Calculated properties

| Compound | Case | Theory | Remark | Result |
|---|---|---|---|---|
| pristine Ru(0001) | tris(acetylacetonato)iridium adsorbed on a full inhibitor layer of (dimethylamino)trimethylsilane (bound by SiMe3(NMe2) → SiC5H14N* + ½ H2; 1.9 per nm²), less one molecule per cell,, 1.57 nm² supercell | transition-state theory on r2SCAN+rVV10 | not checked against measurements; with estimated vibrations | Arrhenius activation energy of molecular desorption (250 °C) 1.65 eV; log10 of the prefactor of molecular desorption in s⁻¹ (250 °C) 22.8; log10 of the rate constant of molecular desorption in s⁻¹ (150 °C) 3.1; log10 of the rate constant of molecular desorption in s⁻¹ (250 °C) 6.9; log10 of the rate constant of molecular desorption in s⁻¹ (350 °C) 9.4 |
| pristine W(110) | MoCl5 adsorbed on a full inhibitor layer of acetone (bound by acetone → C3H5O* + ½ H2; 4.7 per nm²), less one molecule per cell,, 1.48 nm² supercell | transition-state theory on optB88-vdW//r2SCAN+rVV10 | not checked against measurements; the inhibitors move aside, over an unknown barrier; with estimated vibrations | Arrhenius activation energy of molecular desorption (400 °C) 2.67 eV; log10 of the rate constant of molecular desorption in s⁻¹ (250 °C) -7.1; log10 of the rate constant of molecular desorption in s⁻¹ (400 °C) -1.3; log10 of the rate constant of molecular desorption in s⁻¹ (550 °C) 2.3 |
| hydroxylated rutile SnO2(110) (4.7 terminal and 4.7 bridging OH per nm²) | tricarbonyl(trimethylenemethane)ruthenium adsorbed, 1.29 nm² supercell | transition-state theory on r2SCAN+rVV10 | not checked against measurements; sensitive to the slab's thickness | Arrhenius activation energy of molecular desorption (250 °C) 0.44 eV; log10 of the prefactor of molecular desorption in s⁻¹ (250 °C) 16.9; log10 of the rate constant of molecular desorption in s⁻¹ (150 °C) 11.6; log10 of the rate constant of molecular desorption in s⁻¹ (250 °C) 12.6 |
| W native oxide, modeled as a-WO3 with 4.1 OH/nm² | H2 adsorbed on a full inhibitor layer of acetic acid (bound by AcOH + OH* → C2H3O2* + H2O; 3.4 per nm²), 1.46 nm² supercell | transition-state theory on ωB97M-V//r2SCAN+rVV10 | r2SCAN+rVV10 missed its lab check on layers' densities and losses; one patch of a glass that a learned potential made; the reference surface relaxed to a lower form | Arrhenius activation energy of molecular desorption (250 °C) 0.04 eV; log10 of the rate constant of molecular desorption in s⁻¹ (150 °C) 12.2; log10 of the rate constant of molecular desorption in s⁻¹ (250 °C) 12.3; log10 of the rate constant of molecular desorption in s⁻¹ (350 °C) 12.4; log10 of the rate constant of molecular desorption in s⁻¹ (450 °C) 12.4 |
| amorphous Al2O3 with 7.2 OH per nm² | WOCl4 adsorbed on a full inhibitor layer of (dimethylamino)trimethylsilane (bound by SiMe3(NMe2) + H* → SiC3H9* + C2H7N; 2.7 per nm²), 1.11 nm² cell | transition-state theory on r2SCAN+rVV10 | not checked against measurements; one patch of a glass that a learned potential made; the slab has a lower form; with estimated vibrations | Arrhenius activation energy of molecular desorption (400 °C) 0.56 eV; log10 of the prefactor of molecular desorption in s⁻¹ (400 °C) 16.7; log10 of the rate constant of molecular desorption in s⁻¹ (250 °C) 11.3; log10 of the rate constant of molecular desorption in s⁻¹ (400 °C) 12.6 |
| pristine Cu(111) | H2O adsorbed on a full inhibitor layer of (dimethylamino)dimethyl(octyl)silane (bound by SiMe2(nOct)(NMe2) → SiC12H28N* + ½ H2; 1.3 per nm²), 1.48 nm² supercell | transition-state theory on rev-vdW-DF2//r2SCAN+rVV10 | r2SCAN+rVV10 missed its lab check on layers' densities and losses | Arrhenius activation energy of molecular desorption (250 °C) 0.19 eV; log10 of the rate constant of molecular desorption in s⁻¹ (150 °C) 12.1; log10 of the rate constant of molecular desorption in s⁻¹ (250 °C) 12.5; log10 of the rate constant of molecular desorption in s⁻¹ (350 °C) 12.8; log10 of the rate constant of molecular desorption in s⁻¹ (450 °C) 13.0 |
| bare TiN(100) | bis(ethylcyclopentadienyl)ruthenium adsorbed on a full inhibitor layer of diethyl sulfide (bound by Et2S → C2H5S* + C2H5*; 2.2 per nm²), 1.78 nm² cell | transition-state theory on rev-vdW-DF2//r2SCAN+rVV10 | not checked against measurements; with estimated vibrations | Arrhenius activation energy of molecular desorption (250 °C) 0.68 eV; log10 of the rate constant of molecular desorption in s⁻¹ (150 °C) 10.1; log10 of the rate constant of molecular desorption in s⁻¹ (250 °C) 11.7; log10 of the rate constant of molecular desorption in s⁻¹ (350 °C) 12.7 |
| aminated monoclinic HfO2(001) surface with 3.8 NH2 and 3.8 OH groups per nm² (all in bridging sites) | HfCl4 adsorbed, 1.06 nm² supercell | transition-state theory on optB88-vdW//r2SCAN+rVV10 | not checked against measurements; the slab has a lower form | Arrhenius activation energy of molecular desorption (250 °C) 2.05 eV; log10 of the rate constant of molecular desorption in s⁻¹ (150 °C) -7.0; log10 of the rate constant of molecular desorption in s⁻¹ (250 °C) -2.3; log10 of the rate constant of molecular desorption in s⁻¹ (350 °C) 0.8; log10 of the rate constant of molecular desorption in s⁻¹ (450 °C) 3.1 |
| clean NiSi(010) (Pnma setting, b the shortest axis) | bis(ethylcyclopentadienyl)ruthenium adsorbed on a full inhibitor layer of (dimethylamino)trimethylsilane (bound by SiMe3(NMe2) → SiC5H14N* + ½ H2; 0.9 per nm²), 1.13 nm² supercell | transition-state theory on optB88-vdW//r2SCAN+rVV10 | not checked against measurements; the slab has a lower form; with estimated vibrations | Arrhenius activation energy of molecular desorption (250 °C) 1.32 eV; log10 of the rate constant of molecular desorption in s⁻¹ (150 °C) 2.5; log10 of the rate constant of molecular desorption in s⁻¹ (250 °C) 5.6; log10 of the rate constant of molecular desorption in s⁻¹ (350 °C) 7.6 |
| amorphous SiO2 with 4.1 OH per 100 Å² of surface | tris(methylcyclopentadienyl)yttrium adsorbed, 1.45 nm² supercell | transition-state theory on optB88-vdW//r2SCAN+rVV10 | not checked against measurements; one patch of a glass that a learned potential made; the slab has a lower form | Arrhenius activation energy of molecular desorption (250 °C) 1.61 eV; log10 of the rate constant of molecular desorption in s⁻¹ (150 °C) 0.2; log10 of the rate constant of molecular desorption in s⁻¹ (250 °C) 3.9; log10 of the rate constant of molecular desorption in s⁻¹ (350 °C) 6.4; log10 of the rate constant of molecular desorption in s⁻¹ (450 °C) 8.2 |
| pristine Co(0001) | bis(cyclopentadienyl)dimethylhafnium adsorbed, 0.84 nm² supercell | transition-state theory on rev-vdW-DF2//r2SCAN+rVV10 | this method missed its lab check on desorption | Arrhenius activation energy of molecular desorption (250 °C) 0.98 eV; log10 of the rate constant of molecular desorption in s⁻¹ (150 °C) 6.9; log10 of the rate constant of molecular desorption in s⁻¹ (250 °C) 9.2; log10 of the rate constant of molecular desorption in s⁻¹ (350 °C) 10.6; log10 of the rate constant of molecular desorption in s⁻¹ (450 °C) 11.7 |
| Co native oxide surface model: wurtzite CoO(0001), 5.7 OH/nm², all bridging | bis(dimethylamino)dimethylsilane adsorbed, 1.40 nm² supercell | transition-state theory on r2SCAN+rVV10 | not checked against measurements; includes a rearrangement of the surface | Arrhenius activation energy of molecular desorption (250 °C) 1.00 eV; log10 of the prefactor of molecular desorption in s⁻¹ (250 °C) 21.9; log10 of the rate constant of molecular desorption in s⁻¹ (150 °C) 9.9; log10 of the rate constant of molecular desorption in s⁻¹ (250 °C) 12.2 |
| bare Pt(111) | tricarbonyl(trimethylenemethane)ruthenium adsorbed on a full inhibitor layer of butylphosphonic acid (bound by BuPO3H2 → PC4H10O3* + ½ H2; 4.8 per nm²), less one molecule per cell,, 1.67 nm² cell | transition-state theory on rev-vdW-DF2//r2SCAN+rVV10 | not checked against measurements; the reference layer relaxed to a lower form; with estimated vibrations | Arrhenius activation energy of molecular desorption (250 °C) 0.52 eV; log10 of the rate constant of molecular desorption in s⁻¹ (150 °C) 11.4; log10 of the rate constant of molecular desorption in s⁻¹ (250 °C) 12.6 |
| pristine Ir(111) | tetrakis(dimethylamido)hafnium adsorbed, 1.02 nm² supercell | transition-state theory on rev-vdW-DF2//r2SCAN+rVV10 | this method missed its lab check on desorption | Arrhenius activation energy of molecular desorption (250 °C) 3.29 eV; log10 of the rate constant of molecular desorption in s⁻¹ (150 °C) -15.2; log10 of the rate constant of molecular desorption in s⁻¹ (250 °C) -7.7; log10 of the rate constant of molecular desorption in s⁻¹ (350 °C) -2.6; log10 of the rate constant of molecular desorption in s⁻¹ (450 °C) 1.0 |
| Cu2O(100) with 5.6 bridging OH per nm² (a model of copper's native oxide), carrying the product of Mo(cht)(CO)3 → Mo(cht)(CO)2* + CO | H2 adsorbed, 1.43 nm² supercell | transition-state theory on r2SCAN+rVV10 | not checked against measurements; the reference surface relaxed to a lower form | Arrhenius activation energy of molecular desorption (250 °C) 0.01 eV; log10 of the prefactor of molecular desorption in s⁻¹ (250 °C) 12.6; log10 of the rate constant of molecular desorption in s⁻¹ (150 °C) 12.4; log10 of the rate constant of molecular desorption in s⁻¹ (250 °C) 12.5; log10 of the rate constant of molecular desorption in s⁻¹ (350 °C) 12.5; log10 of the rate constant of molecular desorption in s⁻¹ (450 °C) 12.5 |
| amorphous Si2N2O with 1.7 NH2, 3.4 OH and 3.4 NH per nm² | methoxo(methyl)bis(methylcyclopentadienyl)hafnium adsorbed, 1.18 nm² cell | transition-state theory on optB88-vdW//r2SCAN+rVV10 | not checked against measurements; one patch of a glass that a learned potential made; the slab has a lower form | Arrhenius activation energy of molecular desorption (250 °C) 1.27 eV; log10 of the rate constant of molecular desorption in s⁻¹ (150 °C) 3.7; log10 of the rate constant of molecular desorption in s⁻¹ (250 °C) 6.6; log10 of the rate constant of molecular desorption in s⁻¹ (350 °C) 8.6; log10 of the rate constant of molecular desorption in s⁻¹ (450 °C) 10.0 |